We ran vdW-DF2 on SiH3(NMe2) adsorbed on bare θ-TaN(0001), ending in Ta (coverage 1.12 per nm², reacted: split into SiH2 (on Ta), H (on Ta) and C2H6N (on Ta), 1 Si-H and 1 Si-N bonds opened) (remark: the same calculation in r2SCAN+rVV10 missed its lab check; the surface is metastable, as it has a lower form; other products may be lower) and found that its energy change on reactive adsorption of the gas-phase molecule (negative if exothermic) is -3.45 eV.

When CHCHC* on Si-terminated HfSi(210) (cell axes b < c < a) is calculated with rev-vdW-DF2 (remark: this method missed its lab check), the ΔE_f [CH4(g)/H2(g) reference] is 3.23 eV.

When Sr2LiGe3 (Fddd, #70) (relaxed using the r2SCAN functional, a the shortest axis and c the longest) is calculated with LAK + Boltzmann transport with a constant mean free path (remark: the same calculation in r2SCAN missed its lab check; its Fermi surface is small, so slight doping could change this greatly; so anisotropic that a polycrystal's value can lie far from the mean), the 295 K ordinary Hall coeff. (low field, B along a, − for electrons, + for holes) is 125 ×10⁻¹⁰ m³/C, the ordinary R_H at 295 K (H ∥ b, low-field limit, negative if electron-like) is 69.8 ×10⁻¹⁰ m³/C, the ordinary weak-field Hall coefficient at 295 K with the field along the c axis (negative for electron-like carriers) is -139 ×10⁻¹⁰ m³/C and the 295 K ordinary Hall coeff. (low field, avg. over directions, − for electrons, + for holes) is 18.7 ×10⁻¹⁰ m³/C.

When polar orthorhombic (Pca2_1) HfO2, La on 12.5% of cation sites, Ce on 6.25% of cation sites, compensating O vacancies on 3.12% of O sites (no applied stress, one SQS realization with cell contents Hf26La4Ce2O62) is calculated with DFT (PBEsol) (remark: not checked against measurements; the polar phase is strongly distorted), the computed E_g (counting any defect levels) is 1.70 eV.